When the electron-impact fragmentation of B(O)H gas into the anion BO⁻ and the atomic cation H⁺ is calculated with ωB97M-V//ωB97X-D3(BJ) (remark: not checked against measurements), the thermochemical threshold energy at 0 K is 15.64 eV.
We ran harmonic transition-state theory on RPBE//rev-vdW-DF2 on the carbon-depositing step CCHCCHCHCC* → CCHCHCCHC* + C* on the (0001) face of ruthenium and found that its log10 of the forward rate constant in s⁻¹ (200 °C) is 0.9, its log10 of the forward rate constant in s⁻¹ (300 °C) is 3.0, its log10 of the forward rate constant in s⁻¹ (400 °C) is 4.5 and its log10 of the backward rate constant in s⁻¹ (300 °C, per site at unit coverages) is -2.8.
When a Ga atom (bonded to 4 O; 2.17 Å from the defect) at an O vacancy (charge +2; the missing O was bonded to 2 Ga and 1 Zn; nearest metals Zn at 1.8 Å, Ga at 2.2 Å, Ga at 2.3 Å, Zn at 2.9 Å and Zn at 3.4 Å) in amorphous InGaZnO4 (a-InGaZnO4) is calculated with LAK on r2SCAN geometries (remark: such values missed their lab check; a learned potential made the glass), the quadrupole coupling C_Q of ⁷¹Ga is 8.1 MHz.
We ran LAK on r2SCAN geometries on an O atom (bonded to 3 Ga; 2.65 Å from the defect) at an O vacancy (charge 0; the missing O was bonded to 3 Ga; nearest metals Ga at 1.5 Å, Ga at 1.6 Å, Ga at 2.5 Å, Ga at 3.3 Å and Ga at 3.3 Å) in amorphous Ga2O3 (a-Ga2O3) (remark: such values missed their lab check; a learned potential made the glass; the sign means little, as η is near 1) and found that its quadrupole coupling C_Q of ¹⁷O is -4.58 MHz.
When a freestanding Hf0.5Zr0.5O2 membrane with (001) faces and 6 cation layers, derived from the tetragonal P42/nmc polymorph (4 H2O adsorbed on each side of the slab per 26 Å² cell, Hf and Zr on alternating planes, indexed to a 3.6 × 3.6 × 5.2 Å bulk cell) is calculated with LDA on r2SCAN+rVV10 geometries (remark: not checked against measurements; the film left that phase as it relaxed, and what it became depends on the search), the excess energy per surface area (mean of both faces, relative to the crystal and free H2O at 0 K) is -1.986 J/m² and the energy relative to the bulk monoclinic (P21/c) phase and free H2O at 0 K is -445.2 meV per cation.
When the reaction Hf(NMe2)4 → Hf(NMe2)3* + NMe2* (Hf(NMe2)4 = tetrakis(dimethylamido)hafnium) at a full inhibitor layer of butylphosphonic acid (bound by BuPO3H2 → PC4H10O3* + ½ H2; 5.4 per nm²), less one molecule per cell, on pristine Cu(111) (surface cell area 1.48 nm², p = 10 Pa) is calculated with transition-state theory on optB88-vdW//r2SCAN+rVV10 (remark: not checked against measurements; a surface atom is drawn up, over an unknown barrier; from a constrained structure, not a true saddle; the final products' energy is unknown; the inhibitors move aside, over an unknown barrier; the reference layer relaxed to a lower form; with estimated vibrations), the log10 of the net rate per site in s⁻¹, ignoring competing reactions (150 °C) is -36.8, the log10 of the net rate per site in s⁻¹, ignoring competing reactions (250 °C) is -30.8 and the log10 of the net rate per site in s⁻¹, ignoring competing reactions (350 °C) is -26.7.
When V_NiV_Al in Ni5Al3 (space group Cmmm) (cell chosen so that a < b) is calculated with DFT (r2SCAN) (remark: this method missed its lab check on diffusion in compounds; a lower path may exist), the migration barrier (along c) is 1.14 eV, the activation energy of diffusion, formation plus migration (along c, stoichiometric crystal at 300 °C) is 3.75 eV and the migration barrier counted from the lowest metastable state on its path (along c) is 1.03 eV.
When N at an interstitial site neighboring N at an interstitial site in m-HfO2 (in the q = 0 charge state) is calculated with DFT (r2SCAN), the Bader charge of Hf (one atom 3.3 Å from the defect's centre) is 2.65 e, the Bader charge of O (one atom 4.4 Å from the defect's centre) is -1.34 e and the Bader charge of O (one atom 4.6 Å from the defect's centre) is -1.35 e.
We ran DD-PBE0 on HSE06 geometries on a N interstitial neighboring an Al-for-Ga substitution in GaN (charge +1, spin 1, about Cs symmetry, nucleus: Ga with 4 N at 1.96 Å, 2.92 Å from the atom with the most spin) (remark: the isotropic part lacks core polarization) and found that its isotropic ⁶⁹Ga hyperfine coupling a is -8.23 MHz and its axial ⁶⁹Ga hyperfine coupling b (A∥ = a + 2b) is 0.62 MHz.
When the polar Pca2₁ phase of HfO2 with 9.38 cat.% Ti (stress-free, one Hf29Ti3O64 SQS, monodomain, 1 = long axis, 3 = polarization direction with fluorite as the nonpolar reference) is calculated with DFT-LDA (remark: not checked against measurements), the elastic constant C11 is 390 GPa, the elastic constant C22 is 409 GPa, the elastic constant C33 is 394 GPa, the elastic constant C23 is 131 GPa, the elastic constant C13 is 113 GPa and the elastic constant C12 is 152 GPa.
We ran CCSD(T)//PBE0-D3(BJ) on the gas-phase reaction AlMe2(iBu) → AlMe2 + iBu (remark: not checked against measurements) and found that its bond dissociation enthalpy at 298 K is 329.2 kJ/mol.
When the vacancy-mediated Ni self-diffusion jump in NiSi2 (space group Fm-3m) (jump vector (0, 0.5, 0.5) in fractional coordinates, jump length 3.81 Å) is calculated with RPBE (remark: not checked against measurements; the real crystal may never be dilute in its defects; may depend on the cell's size; the jump passes through an intermediate minimum), the energy barrier is 2.83 eV.
We ran r2SCAN+rVV10 on a C atom (in C5H5Mg; bonded to H, 2 C and Mg; one of 5 alike) of reacted MgCp2 (split into C5H5Mg (on O) and C5H5 (on Si)) on dehydrated amorphous SiO2 with strained, exposed Si sites and 1.4 free OH/nm² (coverage 0.69 × 10¹⁴ cm⁻²) (remark: one small patch, and a learned potential made the glass; the surface is metastable, as it has a lower form; other products may be lower) and found that its bond length C-H is 1.08 Å, its bond length C-C is 1.42 Å, its bond length C-Mg is 2.31 Å and its height above the adsorbate-free surface's top heavy atom is 2.8 Å.
We ran PBE0-D3(BJ)//ωB97X-D3(BJ) on the dissociative (e,2e) ionization of gas-phase GaCl2(NH3) to NH3⁺ and neutral GaCl2 (remark: not checked against measurements) and found that its thermochemical threshold energy at 0 K is 10.95 eV.
When the Al vacancy on Al/Sc-terminated C15 Al2Sc(110) (most stable termination, unreconstructed) is calculated with RPBE + transition-state theory with r2SCAN vibrations (remark: the same calculation in r2SCAN missed its lab check on pure metals' adatoms; its lowest form is Al vacancy plus Al on Sc's site plus Sc on Al's site; uses lower magnetic states in which it wasn't relaxed; this ideal face wouldn't be stable in equilibrium), the log10 of the defect's own diffusion coefficient in cm²/s at 300 °C (along [-110]) is -9.0, the log10 of the surface mass-transport diffusivity δD in cm³/s at 100 °C (along [-110], stoichiometric crystal) is -30.3, the log10 of the surface mass-transport diffusivity δD in cm³/s at 300 °C (along [-110], stoichiometric crystal) is -23.0 and the log10 of the surface mass-transport diffusivity δD in cm³/s at 400 °C (along [-110], stoichiometric crystal) is -21.0.
We ran RPBE on rev-vdW-DF2 geometries on one Pb atom on a free-standing trigonal-prismatic (1H) NbS2 monolayer missing one S atom from its upper face (remark: the same calculation in r2SCAN+rVV10 missed its lab check) and found that its binding energy (at its deepest site, against the free atom, positive if bound) is 2.91 eV, its energy relative to the free atom (at the transition state for passing through) is 2.19 eV, its energy relative to an adatom on the pristine sheet (at its deepest site) is 0.43 eV and its energy relative to an adatom on the pristine sheet (at the transition state for passing through) is 5.53 eV.